orthorhombic In$_{6}$P$_{2}$As$_{3}$Sb in Pmm2; PBEsol; E$_{f}$ -0.16 eV/atom
monoclinic Li$_{3}$TaO$_{4}$ (lithium orthotantalate) in C2/m; HSE06; E$_{f}$ -2.52 eV/atom
tetragonal NbSn$_{2}$ in I4/mmm; PET-OMAD-S (machine-learned potential); E$_{f}$ -0.15 eV/atom
tetragonal Pb$_{3}$SnTi$_{2}$O$_{9}$ in P4mm; HSE06; E$_{f}$ -2.03 eV/atom
trigonal Mn$_{6}$N in P$\bar{3}$1m; PBEsol; E$_{f}$ -0.21 eV/atom
trigonal BaYPd$_{2}$P$_{2}$ in P$\bar{3}$m1; HSE06; E$_{f}$ -1.32 eV/atom
tetragonal Rh$_{4}$NiRuAl$_{6}$ in I4/mmm; LDA; E$_{f}$ -0.98 eV/atom
hexagonal TiNiSb in P6$_{3}$mc; r²SCAN+rVV10; E$_{f}$ -0.52 eV/atom
HYSe2 in R3m; r2SCAN; E$_{f}$ -0.91 eV/atom
monoclinic Ag$_{2}$ZnSiS$_{4}$ in Pc; PBEsol; E$_{f}$ -0.52 eV/atom
V2RhC in P63/mmc; r²SCAN+SOC; E$_{f}$ -0.58 eV/atom
rhombohedral Al$_{5}$As$_{2}$Sb$_{3}$ in R3m; PBEsol; E$_{f}$ -0.21 eV/atom
tetragonal LaAg$_{2}$Ga$_{2}$ in I4/mmm; LDA; E$_{f}$ -0.47 eV/atom
LiGeN in P63mc; LDA (remark: doubtful: it includes the strain energy of another functional's geometry); E$_{f}$ -0.51 eV/atom
tetragonal Fr$_{2}$K$_{2}$OBr$_{2}$ in I4/mmm; HSE06; E$_{f}$ -1.52 eV/atom
hexagonal MgAgSn in P6$_{3}$/mmc; optB86b-vdW; E$_{f}$ -0.09 eV/atom
TaTi3Ge2 in I4mm; LDA; E$_{f}$ -0.60 eV/atom
Li4Al4Si3Ge in P-43m; PET-OMAD-S (machine-learned potential); E$_{f}$ -0.23 eV/atom
rhombohedral PbSi$_{3}$CGe$_{3}$ in R3m; r²SCAN+SOC; E$_{f}$ 0.29 eV/atom
monoclinic Hf$_{2}$TiSSe$_{5}$ in Cm; optB88-vdW; E$_{f}$ -1.43 eV/atom
trigonal Sn$_{3}$C$_{2}$Si$_{3}$ in P3m1; SCAN+rVV10; E$_{f}$ 0.24 eV/atom
orthorhombic Mg$_{2}$CdZnTe$_{4}$ in Amm2; r²SCAN+D3(BJ); E$_{f}$ -0.76 eV/atom
orthorhombic Sc$_{4}$As$_{3}$S in Cmmm; LDA; E$_{f}$ -1.70 eV/atom
tetragonal Hf$_{2}$CuAs$_{4}$ in P$\bar{4}$m2; LAK (remark: doubtful: it includes the strain energy of another functional's geometry); E$_{f}$ -0.55 eV/atom